| Formula | Symmetry | System | Functional | Remark | Result |
|---|---|---|---|---|---|
| La3SeO3 | R-3, #148 | neutral La self-interstitial (La_i), 28-atom supercell | MS-PBEl | doubtful: the moment doesn't fit the electron count, so bands are partly filled on this k-mesh | net spin moment of the cell 1.56 μB; largest spin moment on one atom 0.396 μB |
| β-GaSe | P63/mmc | Be substituting for Ga, 1 in 16 | rMS-RPBEl | doubtful | net spin moment of the cell 0.222 μB; largest spin moment on one atom 0.021 μB |
| Bi2O2Se (bismuth oxyselenide) | I4/mmm, #139 | Gd dopant on a Bi site (Gd_Bi), 1 of 10 replaced | r²SCAN | - | net spin moment of the cell 7 μB; largest spin moment on one atom 6.760 μB |
| palmierite-type strontium orthovanadate | - | Te dopant on a vanadium site (Te_V), 1 of 4 replaced | RS-DDH | doubtful | net spin moment of the cell 1 μB |
| 1T-TiS2 | P-3m1 | Fe substituting for Ti, 25% Fe | PBEsol+SOC | doubtful: the moment doesn't fit the electron count, so bands are partly filled on this k-mesh | net spin moment of the cell 1.89 μB; largest spin moment on one atom 1.757 μB; largest orbital moment on one atom, in size 0.093 μB |
| V2CdBr6 | - | neutral vacancy on the Br sublattice (v_Br) (next to 3 V) in a sheet, 27-atom supercell | HLE17 | not the ground state | net spin moment of the cell 19 μB; largest spin moment on one atom 2.992 μB |
| ε-indium sulfide | - | Ru dopant on an In site (Ru_In), 1 of 12 replaced | GGA-PBEsol | - | net spin moment of the cell 0.996 μB; largest spin moment on one atom 0.583 μB |
| La3LuO6 | Pm, #6 | neutral vacancy on the La sublattice (V_La) (site 1 of 3), 30-atom supercell | r2SCAN+D3(BJ) | - | net spin moment of the cell 1 μB; largest spin moment on one atom 0.583 μB |
| CrAsSe | Pca21 | neutral Cr vacancy, 24-atom cell | GGA-PBEsol | - | net spin moment of the cell 18 μB; largest spin moment on one atom 2.860 μB |
| Sn2TiO4 | P42/mbc, #135 | As dopant on a Ti site (As_Ti), 1 of 4 replaced | v2-sregTM | doubtful: the k-mesh, or the interpolation on it, may be too coarse | net spin moment of the cell 0.499 μB; largest spin moment on one atom 0.275 μB |
| Ba3InSe4Cl | I4/mcm, #140 | Sn dopant on an In site (Sn_In), 1 of 4 replaced | PBEsol+D3(BJ) | doubtful: the moment doesn't fit the electron count, so bands are partly filled on this k-mesh | net spin moment of the cell 0.743 μB; largest spin moment on one atom 0.150 μB |
| In5GaP3As3 | Cm | neutral As vacancy (site 2 of 3), 36-atom cell | r²SCAN | doubtful | net spin moment of the cell 0.250 μB; largest spin moment on one atom 0.027 μB |
| LiCd2InTe4 | I-42m, #121 | Si dopant on an In site (Si_In), 1 of 4 replaced | HSE | doubtful | net spin moment of the cell 0.500 μB; largest spin moment on one atom 0.083 μB |
| Cd2SnGeP4 | I-4, #82 | Bi dopant on a Sn site (Bi_Sn), 1 of 4 replaced | PBEsol+D3(BJ) | doubtful | net spin moment of the cell 0.025 μB; largest spin moment on one atom 0.002 μB |
| LiNbO2 | R3m | Mo substituting for Nb, 1 in 13 | SOGGA | - | net spin moment of the cell 0.997 μB; largest spin moment on one atom 0.268 μB |
| Cd3Hg3S5Te | P3m1 | Ga substituting for Hg (site 3 of 3), 1 in 9 | PBEsol+D3(BJ) | doubtful | net spin moment of the cell 0.000 μB; largest spin moment on one atom 0.000 μB |
| Cs2NaMnH6 | P-3m1 | neutral H vacancy, 30-atom cell | GAM | - | net spin moment of the cell 13 μB; largest spin moment on one atom 4.117 μB |
| Ca3CuRhO6 | C2/c, #15 | neutral Li at an interstitial site (Li_i), 44-atom supercell | vdW-DF2 | doubtful: the run may have ended in a false, metastable or unconverged electronic or spin state | net spin moment of the cell 0.169 μB; largest spin moment on one atom 0.438 μB |
| ordered Cs0.6Li0.4Br | Imm2, #44 | neutral vacancy on the Li sublattice (V_Li), 30-atom supercell | r2SCAN+rVV10 | - | net spin moment of the cell 1 μB; largest spin moment on one atom 0.393 μB |
| Na2SnBr4 | Cmmm | In substituting for Sn, 1 in 4 | r²SCAN | - | net spin moment of the cell 1 μB; largest spin moment on one atom 0.400 μB |
| Zn6S5Te | R3, #146 | P dopant on a S site (P_S) (site 3 of 3), 1 of 20 replaced | GGA-PBEsol | doubtful | net spin moment of the cell 0.231 μB; largest spin moment on one atom 0.041 μB |
| RbKTl2Cl4 | P2/m, #10 | neutral Cl self-interstitial (Cl_i), 32-atom supercell | r²SCAN | - | net spin moment of the cell 1 μB; largest spin moment on one atom 0.163 μB |
| Eu2SiS4 (europium thiosilicate) | P21/m, #11 | Lu dopant on a Eu site (Lu_Eu) (site 2 of 2), 25% Lu doping | GGA-PBEsol | doubtful | net spin moment of the cell 20.68 μB; largest spin moment on one atom 6.800 μB |
| RaCoO6At | P312 | neutral At interstitial, 27-atom cell | r²SCAN | doubtful: the moment doesn't fit the electron count, so bands are partly filled on this k-mesh | net spin moment of the cell 0.689 μB; largest spin moment on one atom 0.154 μB |